Simulation summary

- 4H-SiC, complex formed by O substituting for C and interstitial O, 4H polytype, charge 0, C1 but nearly Cs symmetry, local vibrational mode: the highest of 3, an asymmetric Si-O-Si stretch: r2SCAN harmonic vibrational frequency 1122 cm^-1, harmonic vibrational wavenumber after ¹⁶O → ¹⁸O substitution of both defect O atoms 1074 cm^-1
- hydroxylated α-Al2O3(0001) (15.3 bridging OH/nm²), band of the O-H stretch of OH bonded to two Al (the lower in wavenumber of 2 such; one mode per cell) at the reacting site before the step O-H* + SiH3(NSi2H6) → O-SiH3* + disilazane, cell covering 1.4 square nanometres: PBEsol (remark: such values missed their lab check in r2SCAN+rVV10) harmonic frequency 3674 cm^-1
- α-cristobalite SiO2(101) surface with 4.9 single silanol groups per nm², band of the symmetric C-H stretch of CH3 bonded to O (2 modes per cell) at the reacting site after the step O-H* + SiPh(OMe)3 → O-SiPh(OMe)2* + MeOH, cell covering 1.6 square nanometres: rev-vdW-DF2 (remark: such values missed their lab check in r2SCAN+rVV10; the product may have lower forms) intensity-weighted average harmonic wavenumber 2937 cm^-1
- diamond cubic Si (Fd-3m, #227), substitutional O atom, charge 0, C2v symmetry, local vibrational mode: the highest of 2, an asymmetric Si-O-Si stretch: RPBE at r2SCAN's lattice ω_harm (64-site cell, 1 k-point) 773 cm^-1